First-principles data

Compound & Case & Functional & Remark & Result \\
\hline
H₂ on Ru(101̄5) in the presence of preadsorbed Cp (2.4 × 10¹⁴ cm⁻²) & 1.69 nm² cell & r2SCAN+rVV10//rev-vdW-DF2 & the same calculation in rev-vdW-DF2 missed its lab check on clean surfaces; the search may have missed a lower arrangement of the layer & adsorption energy E_ads (negative = bound) -0.70 eV \\
MoO₂Br₂ adsorbed on the Mo(111) surface & - & optB88-vdW//rev-vdW-DF2 & the same calculation in rev-vdW-DF2 missed its lab check & adsorption energy E_ads (negative = bound) -6.34 eV; formation energy (reference phases: Mo(s), HBr(g), H₂O(g), H₂(g)) -7.31 eV \\